First-principles data

1. InGaZnO4 (amorphous, low density, 5.53 g/cm³), O atom (bonded to 2 In and 1 Ga at 1.88 to 2.22 Å), quenched sample no. 2, free of defects: HSE06 on r2SCAN geometries (remark: such values missed their lab check; a learned potential made the glass) C_Q(¹⁷O) -3.86 MHz